Computed values

formula & symmetry & case & functional & remark & result \\
\hline
Sr2OCl2 & Cmmm & - & LAK & doubtful & harmonic average of the effective mass of holes over crystal directions 2.400 m_e \\
orthorhombic NiSi & Pnma & constrained to the PdSi lattice & PBE & - & average DOS within approximately ±0.2 eV of the Fermi level 0.378 states/eV per atom \\